Si5C3 (P-43m, #215)
functional: DFT-r2SCAN
volume: 12.5 Å³/atom